DFT results

formula & space group & functional & abs. cross section per particle volume (small sphere in water, 400–700 nm) [μm²/μm³] & abs. cross section per particle volume (small sphere in water, 700–1350 nm) [μm²/μm³] \\
\hline
Pd3Ag3Au2 & Immm & DFT (r2SCAN) & 22 & 5.0 \\
Ir4PdAl5 & P4/mmm & DFT (r2SCAN) & 20 & 5.6 \\
Ti5Ru6As & Immm & DFT (r2SCAN) & 6.5 & 1.8 \\
SrLaPt2Ga2 & P-3m1 & DFT (r2SCAN) & 28 & 7.0 \\
ScZn2Al & P4/mmm & DFT (r2SCAN) & 18 & 6.0 \\
A15 Mo3Os & Pm-3n & DFT (r2SCAN) & 8.9 & 2.6 \\
Nb2Ru5B2Sb & P4/mbm & DFT (r2SCAN) & 7.6 & 2.4 \\
Sc4IrCu3 & R-3m & DFT (r2SCAN) & 23 & 9.1 \\
W3CoB3 & Cmcm & DFT (r2SCAN) & 12 & 4.0 \\
SrAu2In & P63/mmc & DFT (r2SCAN) & 31 & 4.7 \\
ScZn11Al & C2/m & DFT (r2SCAN) & 7.2 & 3.3 \\
Hf2RuSi2 & C2/m & DFT (r2SCAN) & 12 & 5.5 \\